Simulation summary

Crystal & Space group & Case & Functional & Result \\
\hline
trigonal NaBa2N & P-3m1 & - & r2SCAN+rVV10 & least plasma energy over polarisations 1.08 eV; share of sunlight that a flat surface absorbs 58 %; plasmonic quality −ε1/ε2 at 1550 nm 1.03; reflectance at 1550 nm 72 %; contrast of the reflectance between polarisations at 1550 nm 46 points \\
monoclinic TaSb2 & C2/m & wavelength: 633, thickness: 10 & DFT (PBE) & least plasma energy over polarisations 1.32 eV; reflectance at 633 nm 52 %; plasmonic quality −ε1/ε2 at 633 nm 0.00; lightness L* 77; redness a* 0.00; yellowness b* -1 \\
tetragonal La3Bi3Te2 & I4/mmm & wavelength: 633, thickness: 10 & DFT (r2SCAN) & least plasma energy over polarisations 0.78 eV; reflectance at 633 nm 36 %; plasmonic quality −ε1/ε2 at 633 nm 0.00; lightness L* 71; redness a* -8; yellowness b* 5 \\
monoclinic Ca2YS3 & C2/m & - & DFT (r2SCAN) & least plasma energy over polarisations 3.85 eV; share of sunlight that a flat surface absorbs 58 %; transmittance of daylight through a film 200 nm thick 37 % \\
rhombohedral Ag3S8 & R-3 & - & DFT (r2SCAN) & least plasma energy over polarisations 4.09 eV; share of sunlight that a flat surface absorbs 47 %; transmittance of daylight through a film 200 nm thick 8 %; reflectance at 633 nm 43 %; plasmonic quality −ε1/ε2 at 633 nm 0.90; contrast of the reflectance between polarisations at 633 nm 21 points \\
BaPd2Al2 & P4/nmm & wavelength: 532, thickness: 10 & DFT (PBEsol) & least plasma energy over polarisations 3.30 eV; reflectance at 532 nm 67 %; plasmonic quality −ε1/ε2 at 532 nm 1.04; lightness L* 85; redness a* -6; yellowness b* 18 \\
cubic ordered LiMg0.5Cd0.5 & F-43m & - & DFT (r2SCAN) & least plasma energy over polarisations 7.14 eV; share of sunlight that a flat surface absorbs 22 %; plasmonic quality −ε1/ε2 at 250 nm 2.12; reflectance at 250 nm 70 %; transmittance of daylight through a film 10 nm thick 62 %; contrast of the reflectance between polarisations at 250 nm 0 points \\
cubic LuThRh6 & Fm-3m & wavelength: 633, thickness: 10 & DFT (PBEsol) & least plasma energy over polarisations 5.48 eV; width of the clear window above the lowest plasmon 0.00 eV; reflectance at 633 nm 76 %; plasmonic quality −ε1/ε2 at 633 nm 1.02; lightness L* 87; redness a* -7 \\
HfTe3 & P21/m & wavelength: 633, thickness: 10 & DFT (r2SCAN) & least plasma energy over polarisations 0.77 eV; reflectance at 633 nm 41 %; plasmonic quality −ε1/ε2 at 633 nm 0.00; lightness L* 67; redness a* 1; yellowness b* 8 \\
monoclinic AgSnP2Se6 & C2 & - & DFT (r2SCAN) & least plasma energy over polarisations 1.26 eV; share of sunlight that a flat surface absorbs 72 %; plasmonic quality −ε1/ε2 at 633 nm 0.00; reflectance at 633 nm 33 %; transmittance of daylight through a film 10 nm thick 47 %; contrast of the reflectance between polarisations at 633 nm 9 points \\
orthorhombic CaCdTl4 & Cmmm & wavelength: 300, thickness: 10 & DFT (PBEsol) & least plasma energy over polarisations 5.47 eV; reflectance at 300 nm 63 %; plasmonic quality −ε1/ε2 at 300 nm 1.27; lightness L* 92; redness a* -1; yellowness b* 0.00 \\
monoclinic YCCl & C2/m & - & r2SCAN+rVV10 & least plasma energy over polarisations 0.38 eV; share of sunlight that a flat surface absorbs 52 %; plasmonic quality −ε1/ε2 at 633 nm 0.00; reflectance at 633 nm 37 % \\
cubic Ba2BiMgO6 & Fm-3m & - & DFT (r2SCAN) & least plasma energy over polarisations 1.53 eV; share of sunlight that a flat surface absorbs 82 %; transmittance of daylight through a film 200 nm thick 57 %; reflectance at 633 nm 6 %; plasmonic quality −ε1/ε2 at 633 nm 0.00; contrast of the reflectance between polarisations at 633 nm 0 points \\
LiRu2As & Fm-3m & - & DFT (r2SCAN) & least plasma energy over polarisations 7.52 eV; share of sunlight that a flat surface absorbs 34 %; plasmonic quality −ε1/ε2 at 633 nm 0.00; reflectance at 633 nm 24 %; transmittance of daylight through a film 10 nm thick 42 %; contrast of the reflectance between polarisations at 633 nm 0 points \\
rhombohedral Li3Zn & R-3m & - & DFT (r2SCAN) & least plasma energy over polarisations 4.09 eV; share of sunlight that a flat surface absorbs 20 %; plasmonic quality −ε1/ε2 at 300 nm 1.00; reflectance at 300 nm 58 %; transmittance of daylight through a film 10 nm thick 56 % \\
rhombohedral Th2SiP & R-3m & - & DFT (r2SCAN) & least plasma energy over polarisations 4.00 eV; share of sunlight that a flat surface absorbs 57 %; plasmonic quality −ε1/ε2 at 633 nm 0.00; reflectance at 633 nm 39 %; transmittance of daylight through a film 10 nm thick 37 %; contrast of the reflectance between polarisations at 633 nm 1 points \\